According to rev-vdW-DF2, monoclinic stannic chloride (space group No. 15) (pressurized to 3 GPa) has a lowest Γ-point phonon frequency excluding acoustic modes (imaginary reported as negative) of 51.92 cm^-1. According to r²SCAN, Fe3GeAl2 (space group P4/mmm) (remark: doubtful: it relaxed to a cell whose proportions differ from the given one's by over 8%) has a lowest Γ-point phonon frequency excluding acoustic modes (imaginary reported as negative) of 93.55 cm^-1. According to MACE-MPA-0 (machine-learned potential), orthorhombic In3AlAs4 (space group No. 25) has a lowest Γ-point phonon frequency excluding acoustic modes (imaginary reported as negative) of 49.42 cm^-1. At the PBEsol level, tetragonal Ag2ZnCl4 (space group No. 82) shows a lowest Γ-point phonon frequency excluding acoustic modes (imaginary reported as negative) of 20.88 cm^-1, a direction-averaged optical dielectric constant of 3.592, a n_avg (long-wavelength limit, mean over directions) of 1.895 and a birefringence (ne − no) of -0.028. At the PBEsol level, rhombohedral SnGe5Si2 (space group No. 160) shows a lowest Γ-point phonon frequency excluding acoustic modes (imaginary reported as negative) of 47.08 cm^-1. At the HSE06 level, cubic RuCuAl2 (space group No. 225) shows a lowest Γ-point phonon frequency excluding acoustic modes (imaginary reported as negative) of 153.9 cm^-1. At the optB88-vdW level, hexagonal YVN2 (space group No. 194) shows a lowest Γ-point phonon frequency excluding acoustic modes (imaginary reported as negative) of 100.1 cm^-1. At the r²SCAN level, tetragonal Nb2Pt (space group No. 140) (pressurized to 9 GPa) shows a lowest Γ-point phonon frequency excluding acoustic modes (imaginary reported as negative) of 89.20 cm^-1. At the MACE-MPA-0 (machine-learned potential) level, monoclinic Au2AgPdIn2 (space group No. 5) (remark: doubtful: the cells may differ in a second way, such as a distortion that only some of them made, so their differences needn't come from the stated change) shows a lowest Γ-point phonon frequency excluding acoustic modes (imaginary reported as negative) of 44.97 cm^-1. At the PBEsol level, tetragonal ScGaAlN3 (space group No. 107) ((110) biaxial strain, ε = +1.5%) shows a lowest Γ-point phonon frequency excluding acoustic modes (imaginary reported as negative) of 62.28 cm^-1. At the HSE06 level, tetragonal CdNbIr2 (space group No. 123) shows a lowest Γ-point phonon frequency excluding acoustic modes (imaginary reported as negative) of 60.54 cm^-1. At the r²SCAN level, ScFeB2O6 (space group R-3) (remark: not the ground state) shows a lowest Γ-point phonon frequency excluding acoustic modes (imaginary reported as negative) of 200.6 cm^-1.